First-principles data

The reaction [C7H5O2]* + Hf(NMe2)4 → NMe2* + [C7H5O2]Hf(NMe2)3* (Hf(NMe2)4 = tetrakis(dimethylamido)hafnium) at a full inhibitor layer of benzoic acid (bound by PhCOOH + OH* → C7H5O2* + H2O; 5.0 per nm²), less one molecule per cell, on amorphous HfO2 film surface with an areal OH density of 6.7/nm² (at a gas pressure of 10 Pa, in a 1.19 nm² simulation cell) was studied in transition-state theory on optB88-vdW//r2SCAN+rVV10 (remark: not checked against measurements; from a constrained structure, not a true saddle; one patch of a glass that a learned potential made; the final products' energy is unknown; with estimated vibrations), where its log10(r_net / s⁻¹) per site at 150 °C, competing reactions neglected equals -42.3, its log10(r_net / s⁻¹) per site at 250 °C, competing reactions neglected equals -35.7 and its log10(r_net / s⁻¹) per site at 350 °C, competing reactions neglected equals -31.2. Within r2SCAN+rVV10, the reaction Co(CO)2* + H2 → Co(CO)(H2)* + CO on TiN(111), with a full layer of O in the places of the next N, and H on one O in three, carrying the product of O-H* + CoCp(CO)2 → O-Co(CO)2* + CpH (in-plane cell area 0.93 nm²) (remark: the precursor's own reaction is doubtful) is found to have a dTS(Co–H) of the bond formed in the reaction of 1.54 Å, a dTS(Co–C) of the bond cleaved in the reaction of 2.77 Å, a lower bound on ν_imag of the transition state of 64 cm^-1 and a zero-point vibrational energy (ZPVE) correction to the transition-state energy vs separated reactants of 0.13 eV.